Computed values

DFT (r2SCAN) run on Fe2AsSe3 (P21/c, monoclinic) finished: magnetic moment = 0.00 μB/atom
r²SCAN+rVV10 run on InGa2AlO6 (Pna21) finished: volume per atom = 10.6 Å³ per atom
DFT (r2SCAN) run on NiPt3Si4 (P21/m) finished: calculated band-gap energy = 0.00 eV
DFT (r2SCAN) run on AuHf4Te8(01-12) surface (P-3m1, trigonal) (remark: perhaps lowered by a distortion) finished: E_surf = 0.13 J/m^2
r²SCAN+rVV10 run on W2Te3Se (P-6m2, hexagonal) finished: density ρ = 9.44 g cm⁻³, signed distance to the hull of all other phases (positive above) = 49 meV/atom, cohesive energy per atom = 4.69 eV/atom
DFT (PBEsol) run on Co2CN (P-6m2, hexagonal) finished: largest local moment = 0.52 μ_B, saturation magnetisation μ_0M_s = 0.00 T, absolute value of the spin polarization at EF = 0.00 %, energy of the lowest non-ferromagnetic order relative to the ferromagnetic state = -4 meV per magnetic atom
DFT (r2SCAN) run on TiPt2 (Immm, orthorhombic) finished: density ρ = 15.90 g cm⁻³, signed distance to the hull of all other phases (positive above) = 43 meV/atom, cohesive energy per atom = 6.29 eV/atom, total DOS at the Fermi energy = 0.57 per eV per atom
DFT (r2SCAN) run on ScHf3Co2 (Fd-3m, cubic), neutral scandium vacancy (V_Sc) finished: total magnetic moment change ΔM upon vacancy formation = 1.87 μ_B